Calculated properties

Within DFT (PBEsol), a (010) slab of ordered Cd0.8Zn0.2Te (Cm) (9.0 Å slab) is found to have an ionization potential of 5.27 eV.
A (100) slab of ordered Cd0.2Zn0.8O (I-4) (3.7 Å slab) was studied in HSE06 hybrid DFT, where its ionization potential equals 7.04 eV.
Within r2SCAN meta-GGA, a (10-10) slab of CdSnS2 (P63mc) (14.1 Å slab) (remark: doubtful: the cells may differ in a second way, such as a distortion that only some of them made, so their differences needn't come from the stated change) is found to have an ionization potential of 5.10 eV.
A (100) slab of ordered Cd0.8Hg0.2Te (I-4m2) (6.9 Å slab) was studied in rev-vdW-DF2, where its ionization potential equals 5.22 eV.
A (100) slab of MgZrTiO5 (C2/m) (10.0 Å slab) was studied in DFT (PBEsol), where its ionization potential equals 7.23 eV.
The (010) surface of SrZn2F6 (C2/m) (6.0 Å film) was studied in r2SCAN meta-GGA, where its ionization potential equals 7.42 eV.
Within r2SCAN+rVV10, the (110) surface of MgZnTe2 (I-42d) (20.0 Å film) is found to have an ionization potential of 5.75 eV.
A (110) slab of ordered Cd0.75Zn0.25Te (Pmc21) (8.6 Å slab) was studied in DFT (PBEsol), where its ionization potential equals 5.34 eV.
A (100) slab of BeHgZnS3 (Imm2) (7.4 Å slab) was studied in DFT (PBEsol), where its ionization potential equals 5.50 eV.
Within BEEF-vdW, a (001) slab of BaHfSe3 (Cmcm) (13.0 Å slab) is found to have an ionization potential of 4.78 eV.
Within DFT (PBEsol), a thin film exposing the (11-20) face of Rb4BeP2 (around 9 Å in thickness, indices relative to the ordered structure's axes, outermost Be exchanged for Sn) is found to have an ionization potential of 2.69 eV.
A (110) slab of Cs3BP2 (C2/c) (13.2 Å slab) was studied in HSE06 hybrid DFT, where its ionization potential equals 2.75 eV.